| Crystal | Space group | Method | Real permittivity ε′ at 633 nm | Imaginary dielectric function ε2(633 nm) |
|---|---|---|---|---|
| tetragonal Y4CBi2 | I4/mmm, No. 139 | r²SCAN+rVV10 | 5.8 | 5.5 |
| monoclinic Ba2Rh2Si | C2/c, No. 15 | r²SCAN | 2.4 | 15 |
| monoclinic Y2Au2Ga3 | C2/m, No. 12 | r²SCAN | -3.2 | 20 |
| tetragonal HfZrPd2 | P4/mmm, No. 123 | r²SCAN | -11 | 9.6 |
| monoclinic HfZnGa | C2/m, No. 12 | r²SCAN | 7.0 | 18 |
| orthorhombic Sc2Si3 | Fdd2, No. 43 | r²SCAN | 1.2 | 26 |
| cubic TaNbZn4 | F-43m, No. 216 | r²SCAN | 1.4 | 19 |
| Mg3Pd3Zn2 | Immm | r²SCAN | -15 | 11 |